Computed values

Compound	Case	Method	Remark	Core-level C 1s binding energy (from the vacuum level of the adsorbate-free surface, calibrated to one measured line) [eV]
α-cristobalite SiO2(101) with 4.9 single silanols per nm²	C atom (in a molecule with no bond to the surface; bonded to 3 H and N; one of 4 alike) of intact adsorbed W(NtBu)2(NMe2)2, coverage 0.61 per nm²	r²SCAN ΔSCF on r²SCAN+rVV10 geometries	its lab check passed, but had no case like this	290.85